Computed values

According to r²SCAN with HSE06 band edges, Ni_Rh in ZnRhF₅ [C2/c] (remark: further charges may be stable) has a number of unpaired electrons per defect of charge -1 of 2. At the r2SCAN meta-GGA level, the (10-1) surface of Ruddlesden–Popper La4Co3O10 [P21/c] (ending in O (out of LaO2) over La0.5O0.5 (out of LaO2), La0.5O1.5 (out of LaO2), Co, LaO (out of LaO2), O, Co, O, LaO2, Co, LaO2, LaO2, Co, LaO2 and O) shows a shift of the outer O atoms toward the vacuum, relative to the slab midplane of -0.15 Å. According to HSE06 hybrid DFT, Nᵢ in Ca₄TiN₄ [P1̄] has a trap level Et − Ev (+/0) of 0.79 eV, a trap depth Ec − Et (+/0) of 1.69 eV, a trap level Et − Ev (0/-) of 1.76 eV and a trap depth Ec − Et (0/-) of 0.73 eV. According to r²SCAN with HSE06 band edges, Ge_Ti in TiGeO₄ [Cmmm] has a number of unpaired electrons per defect of charge +1 of 1 and a number of unpaired electrons per defect of charge 0 of 0.00.